PBEsol ΔSCF on HSE06 geometries predicts that a Zr atom (bonded to 6 O at 1.97 to 2.48 Å; 2.2 Å from the defect's centre; 1.5 Å into the orthorhombic Hf0.5Zr0.5O2 from the interface) at an O vacancy with added 2 H (charge +4; 0.7 Å into the amorphous SiO2 from the interface) in a stack of amorphous SiO₂ with an orthorhombic Hf₀.₅Zr₀.₅O₂(100) overlayer (remark: atoms' shifts narrowly missed their lab check; one small model of the interface; the alloy is an ordered stand-in; the passivant doesn't stay bonded at the defect; a final state kept from drawing electrons into an empty level) has a Zr 3d CLS referenced to the mean line inside the orthorhombic Hf₀.₅Zr₀.₅O₂ without the defect of 1.39 eV, an initial-state (ground-state) contribution to the Zr 3d CLS vs. the mean line in pristine orthorhombic Hf₀.₅Zr₀.₅O₂ of 1.38 eV and a final-state binding-energy shift ΔE_final of Zr 3d w.r.t. the interior average of defect-free o-phase Hf₀.₅Zr₀.₅O₂ of 0.01 eV.

r²SCAN ΔSCF on HSE06 geometries predicts that a Zr atom (bonded to 1 H at 2.01 Å and 7 O at 2.08 to 2.48 Å; bonded to the added H; 4.9 Å into the amorphous ZrO2 from the interface) at interstitial H (charge -1; 5.2 Å into the amorphous ZrO2 from the interface) in a stack of non-crystalline ZrO₂ layer over a non-crystalline Al₂O₃ underlayer (remark: atoms' shifts narrowly missed their lab check; one small model of the interface; includes a wider rearrangement of the stack) has a Zr 3d XPS peak shift toward higher binding energy from the average position inside the amorphous ZrO₂ before the defect is introduced of -0.45 eV.